When NaLaHf2O6 in P4/mmm is calculated with PBEsol, the lowest optical phonon at the zone centre (negative if imaginary) is -76.28 cm⁻¹.

We ran AM05 on Sc2InGaSe6 in P-3m1 and found that its lowest optical phonon at the zone centre (negative if imaginary) is 30.30 cm⁻¹.

We ran PBE on CoB in Cmcm (+2.4% strain along [100], no Poisson relaxation) and found that its lowest optical phonon at the zone centre (negative if imaginary) is 170.7 cm⁻¹.

When γ-TiAl in P4/mmm (constrained to the TiGa lattice) is calculated with PET-OMAD-S (machine-learned potential), the lowest optical phonon at the zone centre (negative if imaginary) is 292.1 cm⁻¹.

We ran MACE-MPA-0 (machine-learned potential) on CuCNSe in R3m and found that its lowest optical phonon at the zone centre (negative if imaginary) is 87.48 cm⁻¹.

When B4N3P in Pmm2 is calculated with GFN1-xTB (tight binding), the lowest optical phonon at the zone centre (negative if imaginary) is -319.4 cm⁻¹.

We ran PBE on cadmoselite (CdSe) (uniaxial strain ∥ [0001]: -1%) and found that its lowest optical phonon at the zone centre (negative if imaginary) is 35.31 cm⁻¹.

When Ta3Al5 in Pmmm is calculated with PET-OMAD-S (machine-learned potential), the lowest optical phonon at the zone centre (negative if imaginary) is 108.7 cm⁻¹.

We ran PBEsol on Ge3N4 in P31c and found that its lowest optical phonon at the zone centre (negative if imaginary) is 111.4 cm⁻¹.

When NaCuTiN2 in P-4m2 is calculated with PBEsol, the lowest optical phonon at the zone centre (negative if imaginary) is 105.4 cm⁻¹, the mean electronic relative permittivity is 7.684 and the long-wavelength refractive index (mean over directions) is 2.772.

We ran MACE-MPA-0 (machine-learned potential) on NbSi3C2Ge2 in P3m1 and found that its lowest optical phonon at the zone centre (negative if imaginary) is 42.05 cm⁻¹.

When K4PtNiH4 in P4/mmm is calculated with PBE, the lowest optical phonon at the zone centre (negative if imaginary) is 28.89 cm⁻¹.

We ran PBEsol on Pb2SnTiO6 in P4mm and found that its lowest optical phonon at the zone centre (negative if imaginary) is 27.31 cm⁻¹.

When HfTiB4 in P6/mmm (+3.6% strain along [0001], no Poisson relaxation) is calculated with PBEsol, the lowest optical phonon at the zone centre (negative if imaginary) is 210.4 cm⁻¹.

We ran SevenNet-0 (machine-learned potential) on HfMoN2 in Pmm2 and found that its lowest optical phonon at the zone centre (negative if imaginary) is 105.6 cm⁻¹.

When Cs2PdF6 in Fm-3m is calculated with SevenNet-0+D3(BJ) (machine-learned potential), the lowest optical phonon at the zone centre (negative if imaginary) is 59.42 cm⁻¹.